DFT results

Ge/Si0.8125Ge0.1875 heterojunction (substrate: Si0.75Ge0.25(001)); HSE06 + SOC; ΔEc (second layer relative to the first layer) -0.404 eV; ΔEv (first layer relative to the second layer) 0.828 eV; calculated bandgap of the first layer 0.583 eV; calculated bandgap of the second layer 1.01 eV